First-principles data

Ta2TiNb3 [R-3m]
functional: RPA@r²SCAN
energy of formation: 0.15 eV per atom

TaCo3 [Pmmn]
functional: rMS-RPBEl
remark: doubtful: it includes the strain energy of another functional's geometry
energy of formation: -0.16 eV per atom

Ba3SrCa2F6 [C2/m]
functional: r²SCAN+SOC
energy of formation: -3.11 eV per atom

ordered Al0.5Ga1.5CO [Fmm2]
functional: r2SCAN
energy of formation: -0.91 eV per atom

Ag4TiS4 [I-42m]
functional: LDA
remark: doubtful: it includes the strain energy of another functional's geometry
energy of formation: -0.52 eV per atom

Ti6PdPt [Pm-3]
functional: SCAN
remark: doubtful: it includes the strain energy of another functional's geometry
energy of formation: -0.65 eV per atom

FeGa [P6/mmm]
functional: MACE-MPA-0 (machine-learned potential)
energy of formation: -0.18 eV per atom

DyIrSi3 [I4mm]
functional: MACE-MPA-0 (machine-learned potential)
energy of formation: -0.79 eV per atom

AgCu [P63/mmc]
functional: r2SCAN
energy of formation: 0.36 eV per atom

Ba2Au [Amm2]
functional: r2SCAN
energy of formation: -0.53 eV per atom

ordered GaAs0.25Sb0.75 [Amm2]
functional: PBEsol
energy of formation: -0.14 eV per atom

ordered Zr0.5Ti0.5NbSi [P4mm]
functional: r2SCAN
energy of formation: -0.68 eV per atom

TiSiO4 [F-43m]
functional: RPA@r²SCAN
energy of formation: -3.00 eV per atom

Zr4GaSi [I422]
functional: PBEsol
energy of formation: -0.68 eV per atom

A15 Mo3Al
functional: r2SCAN
energy of formation: -0.26 eV per atom

Hf2Mn2Al3 [P6/mmm]
functional: r²SCAN+rVV10
remark: not the ground state
energy of formation: -0.22 eV per atom

Gd3HfO [P-4m2]
functional: MACE-MPA-0 (machine-learned potential)
energy of formation: -1.09 eV per atom

TiWIr6 [P4/mmm]
functional: HSE06
remark: doubtful: it includes the strain energy of another functional's geometry
energy of formation: -0.69 eV per atom

Ti4CoPd [Cmmm]
functional: PBEsol
energy of formation: -0.36 eV per atom

ordered Zn0.25Cd0.75Te [Pmm2]
functional: PBEsol
energy of formation: -0.38 eV per atom

spinel CuGa2O4 [Fd-3m]
functional: SOGGA
energy of formation: -1.48 eV per atom
expt.: formation enthalpy -1228 kJ/mol (298 K)

LaYS2 [R3m]
functional: PET-OMat-S (machine-learned potential)
energy of formation: -2.04 eV per atom

Ga7P4Sb3 [R3m]
functional: vdW-DF-cx
remark: doubtful: it includes the strain energy of another functional's geometry
energy of formation: -0.19 eV per atom

ZnAl3 [P-6m2]
functional: BEEF-vdW
energy of formation: 0.05 eV per atom